{"compound": "In₂Ga₂N₃As", "space_group": "Pmm2, no. 25", "system": "+3.6% (010) biaxial strain", "method": "GFN1-xTB (tight binding)", "remark": "without LO-TO splitting", "top zone-centre optical mode [cm^-1]": 420}
{"compound": "Ti₄CuAg", "space_group": "P4/mmm, no. 123", "method": "BEEF-vdW", "formation enthalpy [eV atom⁻¹]": -0.07}
{"compound": "Fr2Cu2TiTe4", "space_group": "C222", "method": "mBEEF", "electron effective mass m* [mₑ]": 0.94}
{"compound": "Hg₂Te₂Se₃S", "space_group": "Cm, no. 8", "system": "biaxially strained by +1.5% in the (001) plane, cell otherwise fixed", "method": "r²SCAN+D4", "calculated min. direct gap [eV]": 0.755}
{"compound": "LaAg₅", "space_group": "F4̄3m, no. 216", "method": "DFT (PBEsol)", "mean atomic volume [Å^3/atom]": 19.7}
{"compound": "C₂H₃AgClN", "space_group": "P2₁/m, no. 11", "system": "at 3 GPa", "method": "DD-RSH-CAM", "calculated min. direct gap [eV]": 5.661}
{"compound": "Hf₂ScCu₃Al₆", "space_group": "C2/m, no. 12", "method": "PET-MAD-S 1.6 (machine-learned potential)", "mean atomic volume [Å^3/atom]": 15.8}
{"compound": "Zr2SnC MAX phase", "space_group": "P63/mmc", "method": "r2SCAN meta-GGA", "room-temperature resistivity [uOhm cm]": 17.5}
{"compound": "ZrTa₂Si₂", "space_group": "P4/mbm, no. 127", "method": "BEEF-vdW", "mean atomic volume [Å^3/atom]": 16.7}
{"compound": "Al₄N₃P", "space_group": "P4̄3m, no. 215", "system": "+0.75% (001) biaxial strain", "method": "r2SCAN meta-GGA", "lowest ω_opt(Γ) (< 0 if imaginary) [cm^-1]": 253.2, "isotropic average of the lattice thermal conductivity tensor at room temperature [W/mK]": 67.42, "κ_lat ⊥ c at room temperature [W/mK]": 68.14, "lattice thermal conductivity in the c direction at room temperature [W/mK]": 65.98, "isotropic average of the lattice thermal conductivity tensor at room temperature in the absence of isotopic disorder [W/mK]": 67.43}
{"compound": "CsBH₄", "space_group": "F4̄3m, no. 216", "method": "SevenNet-0+D3(BJ) (machine-learned potential)", "mean atomic volume [Å^3/atom]": 15.8}
{"compound": "RbLiGa₂S₄", "space_group": "I4̄, no. 82", "method": "DFT (PBEsol)", "remark": "doubtful", "direction-averaged hole mass m_h (harmonic mean) [mₑ]": 1.177}